{"formula": "Hf2Zr2Ti3N7", "sg": "R3m", "case": "+1.5% biaxial strain in the (0001) plane, other dimensions held", "xc": "DFT-LDA", "remark": "doubtful", "total energy per atom referenced to zero strain [meV/atom]": 9.330}
{"formula": "GeSb2S4", "sg": "R3m", "case": "-0.8% biaxial strain in the (0001) plane", "xc": "rev-vdW-DF2", "total energy per atom referenced to zero strain [meV/atom]": 0.966, "mean in-plane stress (negative in compression) [GPa]": -0.801}
{"formula": "silver antimony diselenide", "sg": "P4/mmm, #123", "case": "uniaxially strained by +1.5% along [110], zero transverse strain", "xc": "PET-OMat-S (machine-learned potential)", "total energy per atom referenced to zero strain [meV/atom]": 1.619, "uniaxial normal stress (compression negative) [GPa]": 1.413}
{"formula": "SnGe₂N₄", "sg": "Imma, #74", "case": "biaxial ε∥ = -2%, (001) plane", "xc": "PET-OMAD-S (machine-learned potential)", "total energy per atom referenced to zero strain [meV/atom]": 10.65, "mean in-plane stress (negative in compression) [GPa]": -7.949}
{"formula": "Ag₃Cu₂In", "sg": "P-6m2, #187", "case": "biaxial ε∥ = +1.5%, (0001) plane", "xc": "PET-OMat-S (machine-learned potential)", "total energy per atom referenced to zero strain [meV/atom]": 2.770, "mean in-plane stress (negative in compression) [GPa]": 1.506}
{"formula": "niobium(IV) selenide", "case": "free-standing 2D crystal, uniaxial Δa/a0 = +2% at fixed transverse dimensions, with a the shortest lattice vector", "xc": "PET-OMAD-S (machine-learned potential)", "total energy per atom referenced to zero strain [meV/atom]": 2.833, "in-plane uniaxial stress (+ tensile, − compressive) [N/m]": 1.315}
{"formula": "ReMn5Pt2", "sg": "P4/mmm", "case": "+3% biaxial strain in the (001) plane", "xc": "DFT (PBE)", "remark": "doubtful", "total energy per atom referenced to zero strain [meV/atom]": 15.95, "mean in-plane stress (negative in compression) [GPa]": 4.632}
{"formula": "In₈P₇As", "sg": "Fmm2, #42", "case": "biaxial ε∥ = +1%, (001) plane", "xc": "PET-OMAD-S (machine-learned potential)", "total energy per atom referenced to zero strain [meV/atom]": 1.390, "mean in-plane stress (negative in compression) [GPa]": 0.841}